compound; space group; system; theory; near-Fermi-level density of states (DOS, window half-width ≈ 0.4 eV) [states/eV per atom]
CuGaGe2O6; R3; Sb substituting for Ge (site 1 of 2), 1 in 8; r2SCAN+SOC; 0.132
MoN (molybdenum mononitride); P6_3/mmc, No. 194; C replacing N, site fraction 1/16; WC; 0.406
Ta2NbIr; Fm-3m, No. 225; -; DFT-PBEsol; 0.519
MoSi2C3; P3m1, No. 156; neutral missing C atom (site 2 of 6), simulation box of 48 atoms; DFT-PBE; 0.290